compound, space group, system, method, mean atomic volume [Å³/atom]
tetragonal TiRuAl₅, P4/mmm, -2% biaxial strain in the (001) plane, rMS-RPBEl, 15.9